Simulation summary

At the detailed balance with unit sticking on r2SCAN+rVV10//rev-vdW-DF2 level, the CH(CH2CH3)CH2CH2CH2CH2CH2 ring adsorbed on Ru(10-15) (remark: the same calculation in rev-vdW-DF2 missed its lab check on binding energies) shows a base-10 logarithm of the desorption rate constant in s⁻¹ at 200 °C of 1.2, a base-10 logarithm of the desorption rate constant in s⁻¹ at 300 °C of 4.0 and a base-10 logarithm of the desorption rate constant in s⁻¹ at 400 °C of 5.9.

According to detailed balance with unit sticking on optB88-vdW//rev-vdW-DF2, NHNH/Rh(211) (remark: the same calculation in rev-vdW-DF2 missed its lab check on binding energies) has a base-10 logarithm of the desorption rate constant in s⁻¹ at 200 °C of -8.3, a base-10 logarithm of the desorption rate constant in s⁻¹ at 300 °C of -3.8 and a base-10 logarithm of the desorption rate constant in s⁻¹ at 400 °C of -0.6.

At the detailed balance with unit sticking on optB88-vdW//rev-vdW-DF2 level, the CH3NH2 adsorbate on the Co/Si-terminated CoSi2(110) facet (remark: the same calculation in rev-vdW-DF2 missed its lab check on binding energies) shows a base-10 logarithm of the desorption rate constant in s⁻¹ at 200 °C of 4.6, a base-10 logarithm of the desorption rate constant in s⁻¹ at 300 °C of 6.6 and a base-10 logarithm of the desorption rate constant in s⁻¹ at 400 °C of 8.1.

At the detailed balance with unit sticking on optB88-vdW//rev-vdW-DF2 level, Hhfac adsorbed on Ir(111) (Hhfac: hexafluoroacetylacetone (enol)) (remark: the same calculation in rev-vdW-DF2 missed its lab check on binding energies) shows a base-10 logarithm of the desorption rate constant in s⁻¹ at 200 °C of 1.6, a base-10 logarithm of the desorption rate constant in s⁻¹ at 300 °C of 4.8 and a base-10 logarithm of the desorption rate constant in s⁻¹ at 400 °C of 6.9.

At the detailed balance with unit sticking on optB88-vdW//rev-vdW-DF2 level, SiF2 adsorbed on Ru/Si-terminated CsCl-type RuSi(110) (remark: the same calculation in rev-vdW-DF2 missed its lab check on binding energies) shows a base-10 logarithm of the desorption rate constant in s⁻¹ at 200 °C of -6.3, a base-10 logarithm of the desorption rate constant in s⁻¹ at 300 °C of -2.3 and a base-10 logarithm of the desorption rate constant in s⁻¹ at 400 °C of 0.4.

At the detailed balance with unit sticking on r2SCAN+rVV10//rev-vdW-DF2 level, tetragonal MoSi2(112) slab, Si-terminated, with adsorbed atomic Cl (remark: the same calculation in rev-vdW-DF2 missed its lab check on binding energies) shows a base-10 logarithm of the desorption rate constant in s⁻¹ at 200 °C of -26.7, a base-10 logarithm of the desorption rate constant in s⁻¹ at 300 °C of -19.6 and a base-10 logarithm of the desorption rate constant in s⁻¹ at 400 °C of -14.6.

At the detailed balance with unit sticking on rev-vdW-DF2 level, SiH2F2 adsorbed on W(110) (remark: this method missed its lab check on binding energies) shows a base-10 logarithm of the desorption rate constant in s⁻¹ at 200 °C of -7.1, a base-10 logarithm of the desorption rate constant in s⁻¹ at 300 °C of -3.0 and a base-10 logarithm of the desorption rate constant in s⁻¹ at 400 °C of -0.1.

At the detailed balance with unit sticking on rev-vdW-DF2 level, BI3 adsorbed on Mo(321) (remark: this method missed its lab check on binding energies; an adsorbate has partly split; some starts fell apart, so it may be short-lived) shows a base-10 logarithm of the desorption rate constant in s⁻¹ at 200 °C of -8.3, a base-10 logarithm of the desorption rate constant in s⁻¹ at 300 °C of -4.1 and a base-10 logarithm of the desorption rate constant in s⁻¹ at 400 °C of -1.2.

According to detailed balance with unit sticking on optB88-vdW//rev-vdW-DF2, atomic Cl adsorbed on Al-terminated θ-CuAl2(001) (remark: the same calculation in rev-vdW-DF2 missed its lab check on binding energies) has a base-10 logarithm of the desorption rate constant in s⁻¹ at 200 °C of -27.7, a base-10 logarithm of the desorption rate constant in s⁻¹ at 300 °C of -20.4 and a base-10 logarithm of the desorption rate constant in s⁻¹ at 400 °C of -15.4.